{"formula": "HoCrTeO6", "sg": "P-31c, trigonal", "xc": "r²SCAN+U", "remark": "4f moments left out", "net magnetic moment μ [Bohr magnetons per atom]": 0.00}
{"formula": "Ba3RhAs3 (barium rhodium arsenide)", "sg": "Cmme, orthorhombic", "xc": "DFT-r2SCAN", "remark": "the magnetic order is undecided", "net magnetic moment μ [Bohr magnetons per atom]": 0.06}
{"formula": "MnFe2IrO6", "sg": "R3", "xc": "r²SCAN+U", "net magnetic moment μ [Bohr magnetons per atom]": 0.40}
{"formula": "Ta3W", "sg": "P4/mmm", "xc": "DFT-r2SCAN", "net magnetic moment μ [Bohr magnetons per atom]": 0.00}
{"formula": "Ag2MnCO2F5", "sg": "P-1", "xc": "r²SCANh", "net magnetic moment μ [Bohr magnetons per atom]": 0.00}
{"formula": "V-Cu compound VCu", "sg": "Pbcm, orthorhombic", "xc": "DFT-PBEsol", "net magnetic moment μ [Bohr magnetons per atom]": 0.00}
{"formula": "Ti-Mo-Fe compound TiMoFe4", "sg": "F-43m, cubic", "xc": "DFT-r2SCAN", "net magnetic moment μ [Bohr magnetons per atom]": 1.57}
{"formula": "Ga5Ge2", "sg": "Aea2", "xc": "DFT-r2SCAN", "net magnetic moment μ [Bohr magnetons per atom]": 0.00}
{"formula": "Cu5V2O9 (copper vanadium oxide)", "sg": "P-6m2, hexagonal", "xc": "r²SCAN+U", "remark": "the magnetic order is undecided", "net magnetic moment μ [Bohr magnetons per atom]": 0.00}
{"formula": "BeP2 (beryllium phosphide)", "sg": "I41/amd, tetragonal", "xc": "r²SCAN+rVV10", "net magnetic moment μ [Bohr magnetons per atom]": 0.00}
{"formula": "V2Si (vanadium silicide)", "sg": "I4/mmm, tetragonal", "xc": "DFT-r2SCAN", "net magnetic moment μ [Bohr magnetons per atom]": 0.00}
{"formula": "Sc3O4 (scandium oxide)", "sg": "P21/c, monoclinic", "xc": "DFT-r2SCAN", "net magnetic moment μ [Bohr magnetons per atom]": 0.00}